r²SCAN on r²SCAN+rVV10 geometries predicts that a Hf atom (bonded to 4 N, and to O and N of the surface) of intact adsorbed Hf(NMe2)4 on aminated monoclinic HfO2(001), with 3.8 bridging NH2 and 3.8 bridging OH per nm² (coverage 0.95 per nm²) (remark: the surface is metastable, as it has a lower form; at best metastable, as a reacted form is lower) has a Bader charge of Hf (ground state) of 2.44 e, a Bader charge of Hf (with the core hole, counting its charge) of 2.45 e and an adsorbate's gain of Bader electrons with the core hole (which overstates the charge transfer) of 0.24.